DFT results

crystal  symmetry  case  method  result
Ga3Al4P7  R3  neutral vacancy on the gallium sublattice (V_Ga), cell size N_atoms = 28  HSE06  average outward breathing displacement of the defect's nearest neighbours -0.006 Å; largest atomic shift in the host crystal 0.070 Å
FeTi2Si2(100) slab  P4/mbm  slab thickness = 12.0 Å  GGA-PBEsol  net magnetic moment μ 0.14 μB per atom